DFT results

ScZrBi, (001) slab, with a thickness of about 8 Å, orientation given in the ordered crystal's own axes by HSE12s -> DOS near EF (about ±0.2 eV) 0.553 states/eV per atom
(0001)-oriented Mn3N2 surface (R-3c), 9.1 Å slab by DFT (r2SCAN) -> E_surf 1.1 J m-2
ScZnRhO4 (Imma), neutral Zn vacancy, 28-atom cell by r²SCAN+rVV10 -> theoretical largest Eg near the Fermi energy 1.015 eV, theoretical E_gap (HOMO-LUMO) 0.000 eV
(001)-oriented Sr4IrPd surface (C2/c), 6.4 Å slab by DFT (PBEsol) -> DOS near EF (about ±0.2 eV) 0.798 states/eV per atom
Zr3RuZn2 (P-3m1) by DFT (PBEsol) -> V/N 18 Å³ per atom
(10-10)-oriented Pd6Ge2S surface (P-62m), 6.0 Å slab by r²SCAN+SOC (remark: doubtful: it includes the strain energy of another functional's geometry) -> E_surf 1.4 J m-2
CuCo3Ni2S8 (R3m), neutral Cu_Ni center (6-fold site), 28-atom supercell, referenced to the pure elements by DFT (r2SCAN) -> E_f 1.3 eV
Rh2CuAl8 (C2/m) by DFT (PBEsol) -> DOS near EF (about ±0.4 eV) 0.297 states/eV per atom, Hill shear modulus 53.29 GPa, Hill-averaged Young's modulus 140.3 GPa, VRH Poisson's ratio 0.317, longitudinal wave velocity of the polycrystalline aggregate 6.358 km/s, aggregate shear-wave velocity VS 3.295 km/s
In3AlP3As (Cm), neutral V_In center (site 2 of 2), 32-atom simulation cell by DFT (r2SCAN) (remark: doubtful: the cell, or its vacuum, may be too small for this result) -> mean outward relaxation of the nearest neighbours around the defect 0.290 angstrom, maximum atomic displacement in the host lattice 0.877 angstrom
(001)-oriented Pd2Au2AgCu2 surface (C2/m), 5.9 Å slab by PET-OMat-S (machine-learned potential) -> E_surf 1.2 J m-2
(100)-oriented Fe2Pt3 surface (Fdd2), 4.6 Å slab by hybrid DFT (HSE06) -> theoretical band-gap energy 0.0 eV
(100)-oriented Li2PtF6 surface (P4_2/mnm), 4.6 Å slab by HISS -> ionization energy 10.1 eV